Calculations on an O atom (bonded to 1 In, 1 Ga and 1 Zn at 1.82 to 2.14 Å) in reduced-density amorphous InGaZnO4 (ρ = 5.53 g cm⁻³) (defect-free, quenched sample 6) with DFT (r2SCAN) (remark: such values missed their lab check; a learned potential made the glass; the sign means little, as η is near 1) yield a ¹⁷O NMR quadrupolar coupling parameter C_Q of 4.72 MHz and a quadrupolar asymmetry of 0.94.
Calculations on the reaction C2H2N3* + H* → triazole at a full inhibitor layer of 1,2,4-triazole (bound by triazole + OH* → C2H2N3* + H2O; 3.4 per nm²) on OH-terminated amorphous SiO2 (4.1 OH nm⁻²) (1.45 nm² cell) with optB88-vdW//r2SCAN+rVV10 (remark: r2SCAN+rVV10 missed its lab check on layers' densities and losses; one patch of a glass that a learned potential made; the slab has a lower form) yield a reaction energy to the separated products of 2.08 eV.
Calculations on a 6-atom Mg cluster on Si(111), with one H on each top Si atom (lowest form found, unreacted with the surface) with DFT-PBEsol (remark: the same calculation in r2SCAN+rVV10 missed its lab check; a larger cell may hold a lower, longer shape) yield an average adatom–adatom binding energy per atom of the cluster, isolated-adatom reference (positive = attractive) of 0.51 eV, a formation energy per atom with respect to bulk metal of 1.08 eV, a per-atom atomisation energy of the adsorbed cluster into gas-phase atoms, leaving the clean slab of 0.63 eV and an energy to split into supported clusters of 3 and 3 atoms of 1.06 eV.
With harmonic transition-state theory on RPBE//rev-vdW-DF2, we obtain for the elementary step BH2OC(CH3)(CHC(CH3)(O))(ads) → acac(ads) + BH2(ads) on the Ir(211) surface (acac: acetylacetonate) (remark: a bond is so stretched that an adsorbate may be little more than its pieces; the barrier may be far too high, as the path may not begin at the reactant's lowest pose; the saddle is mainly another motion than the bond's breaking; further bonds break past the saddle) a log10(kf/s⁻¹) at 200 °C of 2.8, a log10(kf/s⁻¹) at 300 °C of 4.5 and a log10(kf/s⁻¹) at 400 °C of 5.6.
Calculations on the gas-phase reaction RhF3 + NH3 → RhF2(NH2) + HF with CCSD(T)//PBE0-D3(BJ) (remark: not checked against measurements; a ground state's spin is unsure; the program warned about an electronic state; a large T1 diagnostic) yield an enthalpy change of the reaction at 298 K of -118.9 kJ/mol.
Calculations on the gas-phase reaction ZrCl3(OiPr) → ZrCl3 + OiPr with a collision-limit estimate on ωB97M-V//PBE0-D3(BJ) (remark: not checked against measurements) yield a log10 k∞ (s⁻¹), upper bound, 200 °C of -35.8, a log10 k∞ (s⁻¹), upper bound, 300 °C of -26.3 and a log10 k∞ (s⁻¹), upper bound, 400 °C of -19.6.
Calculations on near-interface oxygen vacancy in a-Al2O3/a-In3GaZn2O8 (0.4 Å into the amorphous Al2O3 from interface 1, at a site bonded to 3 Al) with hybrid DFT (HSE06) (remark: one site in one model; one charge is only metastable; not converged with the cell's size; a lower structure may be missing; this method missed its lab check; includes rebonding) yield a mass-weighted atomic displacement on charge capture or emission, ΔQ (+2/0) of 18.7 amu^½ Å.
With HSE06 ΔSCF on r2SCAN+rVV10 geometries, we obtain for a surface Ti atom (bonded to 5 O and Cl; 2.5 Å below the surface's top heavy atom; one of 7 alike) of chlorinated rutile TiO2(110), with 2.6 terminal Cl and 2.6 bridging Cl per nm² (remark: its lab check passed, but had no case like this; its calibration, in a metal, may not carry over; less sure for a transition metal in a compound) a binding energy Eb of the titanium 2p3/2 level with respect to the vacuum level on a scale anchored to one measured peak of 464.49 eV.
Calculations on W [Im-3m] (in tension along [100], other stresses relaxed) with DFT (r2SCAN) yield a σ_true at 1% tensile strain of 4.49 GPa, a σ_true at 2.5% tensile strain of 10.6 GPa, a σ_true at 5% tensile strain of 19.0 GPa, a σ_true at 7.5% tensile strain of 25.6 GPa, a σ_true at 10% tensile strain of 29.9 GPa and a σ_true at 12.5% tensile strain of 31.3 GPa.
Calculations on an arsenic-for-oxygen substitution (As_O) in YAG (Y3Al5O12) [Ia-3d] with DD-RSH-CAM yield a nearest-neighbour As–O distance, charge state +5 of 1.77 Å, an arsenic displacement from the lattice site in the +5 charge state of 1.30 Å, a nearest-neighbour As–O distance, charge state +3 of 1.85 Å, an arsenic displacement from the lattice site in the +3 charge state of 1.41 Å, a nearest-neighbour As–O distance, charge state +1 of 1.90 Å and an arsenic displacement from the lattice site in the +1 charge state of 0.68 Å.
With RPBE//rev-vdW-DF2, we obtain for the surface reaction Al(CH3)2I_ads → Al(CH3)2_ads + I_ads on single-crystal Cu(111) (remark: no saddle was found on the path) a ΔE_max of the proposed path vs. adsorbed reactant of 0.06 eV and an energy of the highest point on the proposed path relative to the gas-phase reactant of -0.42 eV.
With r2SCAN+rVV10, we obtain for initially clean NiAl(110) after adsorption of 8.7 I atoms per nm² (0.92 nm² cell) (remark: a rebuilt layer, which a real surface needn't reach; from a provisional projection) a pre-modification mean ICOHP of the back bonds to Al that survive, at surface Ni that becomes bonded to 1 added I of -1.55 eV and a mean ICOHP per intact Ni–Al back bond in the modified surface, surface Ni carrying 1 added I of -1.51 eV.
Calculations on Zn/Si co-substituted wurtzite AlN with cation-site fractions of 16.7% Zn and 16.7% Si ((0001) film at -1% biaxial strain, one quasi-random Al32Zn8Si8N48 cell) with DFT (LDA) (remark: not checked against measurements) yield a piezoelectrically stiffened longitudinal sound velocity along the c axis of 10.40 km s⁻¹.
With r2SCAN+rVV10, we obtain for a surface Ru atom (bonded to 9 Ru, and to Hf of the adsorbate; level with the adsorbate-free surface's top heavy atom) beside reacted HfCp2Me2 (split into C11H13Hf (on Ru) and CH3 (on Ru)) on bare (0001)-oriented ruthenium surface (coverage 0.99 per nm²) (remark: other products may be lower) a smallest bonded Ru–Ru distance of 2.58 Å, a maximum bond distance r_max(Ru–Ru) of 2.75 Å and a r(Ru_surf–Hf_ads) of 2.81 Å.
With r2SCAN-D4//ωB97X-D3(BJ), we obtain for the gas-phase dissociation OEt → MeCHO + H (parent molecule: ethoxyl radical) (remark: not checked against measurements; a structure keeps a stray imaginary mode) a bond strength (BDE, 0 K) of 0.86 eV.
With rev-vdW-DF2, we obtain for AlHCp adsorbed on Al-terminated Al3Ti(110) a total net Bader charge summed over the adsorbate atoms of -0.72 e, a work function change upon adsorption at one adsorbate per 1.4 nm² of -0.36 eV and a highest-frequency harmonic mode of the adsorbate of 3132 cm⁻¹.
With ωB97X-D3(BJ), we obtain for the transition state of the gas-phase reaction Mo(MeCp)(CO)2(NO) + SiH(NH2)3 → MoH(CO)2(NO) + Si(NH2)3(cyclo[C(CH3)CHCHCHCH]) (singlet path; second reactant: a molecular model of a hydride on nitride; surface modeled: silicon nitride) (remark: another of the model's groups binds in the highest saddle, which may lie too low) a Si···C separation in the nascent bond of 2.24 Å and a Mayer bond order between the bond-forming Si and C atoms of 0.60.
With RPBE-D3//r2SCAN+rVV10, we obtain for CHF3 adsorbed on AlN(0001), with NH2 on three in four of the top Al atoms and NH3 on the rest (coverage 1.00 per nm², intact) (remark: not checked against measurements; the slab has an unscreened polarization field) a binding energy to the surface (negative if bound) of -0.23 eV.
With r2SCAN+rVV10, we obtain for ZrO2 (polar orthorhombic Pca2₁) doped with Be on 3.12% of the cation sublattice and charge-balanced by vacancies on 1.56% of O sites ((001) film at -2% biaxial strain, one quasi-random Zr31BeO63 cell) a mean Be charge state from Bader partitioning, positive for electron loss of 1.76 e, a mean Zr charge state from Bader partitioning, positive for electron loss of 2.69 e and a mean O charge state from Bader partitioning, positive for electron loss of -1.35 e.
With binary-encounter-Bethe (BEB) theory on Hartree-Fock orbitals with an ωB97M-V threshold, we obtain for gaseous LuMe (name: methyllutetium) (remark: not checked against measurements; Hartree-Fock's electronic state may differ from DFT's) a ⟨σ_ion v⟩ for Maxwellian electrons at kT_e = 2 eV of 1.7e-15 m³/s, a ⟨σ_ion v⟩ for Maxwellian electrons at kT_e = 3 eV of 7.3e-15 m³/s, a ⟨σ_ion v⟩ for Maxwellian electrons at kT_e = 5 eV of 2.7e-14 m³/s and a ⟨σ_ion v⟩ for Maxwellian electrons at kT_e = 10 eV of 9e-14 m³/s.
Calculations on an O atom (in OH; bonded to H, and to Si of the surface; donating an H bond to O) of reacted O2 (split into 2 × OH (with H from the slab, on Si)) on 4H-SiC(0001), with one H on each top Si atom (coverage 1.02 per nm²) with r2SCAN on r2SCAN+rVV10 geometries (remark: other products may be lower) yield a ground-state Bader charge of O of -1.47 e, a final-state Bader charge of O, including the core-hole charge of -0.86 e and a number of electrons gained by the adsorbate on core-hole formation from Bader analysis, which overestimates the charge transfer of 0.21.
With DFT-PBEsol, we obtain for the band of the symmetric Ge-H stretch of GeH3 bonded to Si (2 modes per cell) at the reacting site after the step Ge2H6(g) → GeH3* + GeH3* (at the two atoms of one dimer (bare Si and bare Si)) on 2×1-reconstructed (001) face of Si0.25Ge0.75 otherwise covered with hydrogen (2.5 nm² cell) (remark: not checked against measurements; the product may have lower forms; rough, from few k-points) an IR intensity per cell summed over both in-plane directions of 130 km/mol.
Calculations on a niobium-for-tin substitution (Nb_Sn) in rutile SnO2 (charge +1, atom: Sn with 6 O at 2.04 to 2.12 Å, 3.2 Å from the defect) with DFT (r2SCAN) yield a ground-state Bader charge of Sn of 2.58 e and a defect-induced change in the Bader charge on tin of 0.00 e.
Calculations on wurtzite AlN with Y on 8.33% of the cation sites ((0001) film at +1% biaxial strain, one quasi-random Al44Y4N48 cell) with DFT-PBEsol (remark: the same calculation in r2SCAN+rVV10 missed its lab check) yield a thickness-extensional coupling factor squared, k_t² of 12.7 %.
With transition-state theory on r2SCAN+rVV10, we obtain for the reaction [CH3O3S]* + MoO2Cl2 → Cl* + [CH3O3S]MoO2Cl at a full inhibitor layer of methanesulfonic acid (bound by MeSO3H + NH2* → CH3SO3* + NH3; 3.4 per nm²) on amorphous Si3N4 with 4.3 NH2 and 4.3 NH per nm² (1.16 nm² cell, gas at 10 Pa) (remark: not checked against measurements; from a constrained structure, not a true saddle; its edge-sharing tetrahedra may be unusually reactive; one patch of a glass that a learned potential made; the slab has a lower form; with estimated vibrations) a log₁₀ of the Arrhenius prefactor for the surface reaction starting from the adsorbed state, in s⁻¹, at 400 °C of 13.2 and a log10 of the rate constant from the adsorbed state in s⁻¹ at 400 °C of -5.4.
Calculations on gaseous SnPhCl3 (name: trichloro(phenyl)tin) with B2GP-PLYP-D3(BJ)//ωB97X-D3(BJ) (remark: not checked against measurements) yield an ionisation energy (vertical) of 9.87 eV, an adiabatic ionization energy of 9.54 eV, a vertical electron affinity (VEA) of 0.43 eV, an EA_adiab of 1.86 eV and an anion vertical detachment energy of 3.28 eV.
With r2SCAN-D4//ωB97X-D3(BJ), we obtain for the gas-phase reaction HF + Si(OH)3(Si(OH)3) → SiH(OH)3 + SiF(OH)3 (second reactant: a molecular model of an oxygen vacancy, which is an Si-Si bond; surface modeled: silica) (remark: not checked against measurements) an enthalpy of the singlet transition state relative to the separated reactants at 298 K of 73.4 kJ/mol.
Calculations on the reaction BHI* → BI* + H* on Mo(110) with harmonic transition-state theory on rev-vdW-DF2 (remark: this method missed its lab check on barriers; the barrier may be far too high, as the path may not begin at the reactant's lowest pose; only an estimate, as no saddle converged) yield a log10(kf/s⁻¹) at 200 °C of 9.6, a log10(kf/s⁻¹) at 300 °C of 10.2, a log10(kf/s⁻¹) at 400 °C of 10.6 and a log₁₀(k_−1/s⁻¹), reverse step, per site with θ = 1 for each reacting adsorbate, T = 300 °C of 9.4.
Calculations on the C54 TiSi2 (131) twin boundary with P substituting for Si (1.37 solute atoms per nm², with a the shortest axis and c the longest) with RPBE (remark: not checked against measurements) yield a segregation energy relative to the equivalent site in bulk TiSi2 (negative if bound), most stable site of -0.10 eV.
With PBEsol on HSE06 geometries, we obtain for a Si dangling bond (backed by three O) (charge 0; spin moment 1 μB; 3.6 Å into the amorphous SiO2 from the interface; nearest its centre are Si at 0.0 Å, O at 1.6 Å and O at 1.6 Å) in a stack of SiO2/Si0.75Ge0.25(001) system with the in-plane lattice parameter fixed to that of Si (remark: atoms' shifts narrowly missed their lab check; one small model of the interface; the alloy is an ordered stand-in) a Si 2p ΔBE due to the defect (initial state, single atom, r = 0.0 Å from the defect centre) of 0.28 eV, a defect-induced initial-state O 1s binding-energy shift averaged over 2 atoms 1.6 Å from the defect center of 0.11 eV, an O 1s ΔBE due to the defect (initial state, single atom, r = 1.7 Å from the defect centre) of 0.12 eV, a Si 2p ΔBE due to the defect (initial state, single atom, r = 3.0 Å from the defect centre) of 0.02 eV, a defect-induced initial-state Si 2p binding-energy shift averaged over 2 atoms 3.2 Å from the defect center of 0.02 eV and an O 1s ΔBE due to the defect (initial state, single atom, r = 3.4 Å from the defect centre) of 0.01 eV.
Calculations on a C atom (bonded to 3 H and N; one of 2 alike) of intact adsorbed HNMe2 on Si-terminated bare CoSi2(111) surface (outermost trilayer Si-Co-Si) (coverage 0.91 per nm²) with PBEsol ΔSCF on r2SCAN+rVV10 geometries (remark: not checked against measurements) yield a core-level C 1s binding-energy shift (relative to C bonded to 3 H and N in gaseous HNMe2, after adding the adsorbate-free surface's work function) of -0.25 eV.
Calculations on the gas-phase reaction Ru(EtCp)2 + HF → Ru(EtCp)F + EtCpH with transition-state theory on PBE0-D3(BJ) (remark: not checked against measurements; the saddle lies below the separated products; the barrier from the reactants' complex may be much higher) yield a log10 of the pseudo-first-order rate constant in s⁻¹ at 100 Pa of co-reactant and 200 °C of -16.9, a log10 of the pseudo-first-order rate constant in s⁻¹ at 100 Pa of co-reactant and 300 °C of -12.1 and a log10 of the pseudo-first-order rate constant in s⁻¹ at 100 Pa of co-reactant and 400 °C of -9.4.